DFT results

According to DFT (PBE), the lead hafnium titanium oxide Pb₂HfTiO₆ (Pmm2) (remark: doubtful) has a directional harmonic mean hole mass ⟨1/mh*⟩⁻¹ of 0.524 m0.
According to DFT-LDA, the barium zirconium titanium oxide Ba₂ZrTiO₆ (Amm2) (uniaxially strained by +1% along [100], zero transverse strain) (remark: doubtful) has a directional harmonic mean hole mass ⟨1/mh*⟩⁻¹ of 1.385 m0.
At the GLLB-SC level, the gallium scandium aluminum oxide GaScAl₂O₆ (R3) (remark: doubtful) shows a directional harmonic mean hole mass ⟨1/mh*⟩⁻¹ of 2.001 m0.
At the DFT (PBEsol) level, Sc5B2N7 (C2/m) shows a directional harmonic mean hole mass ⟨1/mh*⟩⁻¹ of 0.580 m0.
According to WC, CaMgGe (F-43m) (remark: doubtful) has a directional harmonic mean hole mass ⟨1/mh*⟩⁻¹ of 1.080 m0.
According to PBE+rVV10L, cubic hafnium oxide has a directional harmonic mean hole mass ⟨1/mh*⟩⁻¹ of 0.718 m0.
According to DFT (r2SCAN), the zinc cadmium sulfide Zn₂CdS₃ (Cmc2₁) has a directional harmonic mean hole mass ⟨1/mh*⟩⁻¹ of 0.463 m0.
At the DFT (PBE) level, ordered Ge₀.₇₅Si₀.₂₅ (R-3m) (remark: doubtful: the gap is so narrow that the bands may be inverted) shows a directional harmonic mean hole mass ⟨1/mh*⟩⁻¹ of 0.051 m0.